{"formula": "rutile SnO2", "sg": "P42/mnm", "case": "Sb on Sn's site next to Zn on Sn's site, charge +1, spin 1, about C1 symmetry, nucleus: Sn with 6 O at 2.00 to 2.16 Å, 2.16 Å from the atom with the most spin, mean of 2 alike", "xc": "DFT-HSE06", "remark": "the isotropic part lacks core polarization", "principal ¹¹⁹Sn hyperfine value (smallest in size) [MHz]": 61.8, "principal ¹¹⁹Sn hyperfine value (middle in size) [MHz]": 64.8, "principal ¹¹⁹Sn hyperfine value (largest in size) [MHz]": 72.8}